Computed values

[PBE+D3] LiCuS (P6₃/mmc), biaxially strained by +2% in the (0001) plane: directionally averaged hole effective mass (harmonic mean) = 0.288 m₀, E_strain = 8.740 meV/atom, avg. in-plane stress (+ = tension) = 4.607 GPa
[r²SCAN] HfWO4 (P21): lattice parameter along the a axis = 5.020 Å, unit cell dimension b = 4.893 Å, c = 5.426 Å, calculated density = 10.90 g/cm^3, avg. NN distance rNN = 2.051 Å, interaxial angle β in the conventional cell = 102.9 degrees